First-principles data

Formula  Space group  Method  Result
cesium lead indium selenide CsPbInSe3  Cmcm, orthorhombic  r2SCAN+rVV10  band centre from the valence band top (filled shells, In 5s) -6.21 eV; electrons per atom (filled shells, In 5p) 1.6; electrons per atom (filled shells, Se 4p) 4.7; band centre from the valence band top (filled shells, Se 4p) -2.09 eV
Mg17Zn11Al  Cm  DFT (r2SCAN)  formation energy -0.07 eV per atom
lanthanum aluminum germanide  P-6m2, hexagonal  DFT (r2SCAN)  mean Bader basin volume (La) 24.2 Å³; mean Bader basin volume (Al) 14.5 Å³; mean Bader basin volume (Ge) 32.3 Å³
lanthanum zirconium phosphide LaZrP2  R-3m, rhombohedral  DFT (r2SCAN)  formation energy -1.66 eV per atom
AgMoTeO6  P-31c, trigonal  DFT (r2SCAN)  bulk over shear modulus 3.59; longitudinal sound speed 4.29 km/s; transverse sound speed 1.93 km/s; mean sound speed 2.18 km/s; Debye temperature 273 K; minimum lattice thermal conductivity 0.80 W/(m K)
sodium silver fluoride NaAgF3  P21/c, monoclinic  hybrid DFT (HSE06)  sizes of the largest moments within atomic spheres (Ag) 0.59 μB; sizes of the largest moments within atomic spheres (F) 0.11 μB
C12H10N4O6  C2/c, monoclinic  r2SCAN+rVV10  volume 9.7 Å³ per atom
Mn2Pt5Ge  Pbam  DFT (r2SCAN)  electrons per atom (filled shells, Ge 4p) 2.9; band centre from the Fermi level (filled shells, Ge 4p) -5.21 eV